Calculated properties

the (100) monoclinic Zr2PdSe6 surface in C2/m, monoclinic (9.9 Å film) was studied in r²SCAN, where its surface energy equals 0.49 J/m2.
the (10-10) rhombohedral Pt2NiAl4 surface in R-3m, rhombohedral (6.0 Å film) was studied in LDA, where its computed band gap equals 0.00 eV.
the (110) tetragonal Y4NbN5 surface in I4, tetragonal (10.6 Å film) was studied in GGA-PBEsol, where its surface energy equals 1.85 J/m2.
Within r²SCAN, the neutral titanium vacancy in rhombohedral Cr2TiHf2N5 in R-3m, rhombohedral (40-atom cell) is found to have a density of states within about 0.4 eV of the Fermi level of 0.255 states/eV per atom, a spin polarisation near the Fermi level of -7.46 % and a largest spin moment on one atom of 2.506 μB.
Within HSE, the (10-10) hexagonal TaRuCo surface in P6_3/mmc, hexagonal (3.6 Å film) is found to have a work function of 4.17 eV.
Within HSE, the (110) tetragonal ZnAl3 surface in P4/mmm, tetragonal (8.0 Å film) is found to have a computed band gap of 0.00 eV.
Within HSE06+D3(BJ), arsenic on the selenium site (next to 3 Sn) in monoclinic SnPtS3Se in Cm, monoclinic (1 in 6) is found to have a computed widest gap near the Fermi level of 1.353 eV and a computed gap between filled and empty levels of 0.000 eV.
orthorhombic Ga2AlP2Sb in Fmmm, orthorhombic was studied in GGA-PBEsol, where its density of states within about 0.4 eV of the Fermi level equals 0.479 states/eV per atom.
Within GGA-PBEsol, the (010) orthorhombic Rb2PdPtO4 surface in Amm2, orthorhombic (4.9 Å film) is found to have a surface energy of 0.16 J/m2.
the (100) orthorhombic CaCuAl surface in Pnma, orthorhombic (14.0 Å film) was studied in GAM, where its computed band gap equals 0.00 eV.
Within MS-PBEl, the (100) tetragonal Ti6C2N surface in P4_2/mnm, tetragonal (9.9 Å film) is found to have a density of states within about 0.2 eV of the Fermi level of 0.619 states/eV per atom.
Within r2SCAN+rVV10, Fe2Ga2S5 in P63/mmc (remark: not the ground state) is found to have a computed band gap of 0.00 eV.